Computed values

crystal  symmetry  case  functional  remark  result
W2TiMoTe8  P-6m2  -0.75% uniaxial strain along [11-20]  r2SCAN+rVV10  -  min. optical phonon freq. at Γ (imag. as negative) 14.03 cm^-1
rhombohedral discandium carbide (Sc₂C)  No. 166  -  DFT-r2SCAN  doubtful  phonon-limited basal-plane resistivity at 300 K 35.64 micro-ohm cm; phonon-limited electrical resistivity ρc at 300 K 312.3 micro-ohm cm; λ 0.169; electron MFP at 300 K 6.761 nm